At the MACE-MPA-0 (machine-learned potential) level, MgZn2HgSe2Te2 (space group Pm) shows a transverse acoustic velocity v_T in polycrystalline form of 1.780 km/s and a Debye temperature Θ_D from the average sound velocity of 192.1 K.

Experimentally, Ni (Fm-3m) has an ordered moment of 0.6 μB (fcc, for Ni, 0 K, neutron diffraction). At the TM level, fcc Ni shows a density of electronic states g(E) within roughly 0.4 eV on either side of the Fermi level of 1.317 states/eV per atom, a spin polarisation near the Fermi level of -72.22 % and a maximum site-projected spin moment of 0.686 Bohr magnetons.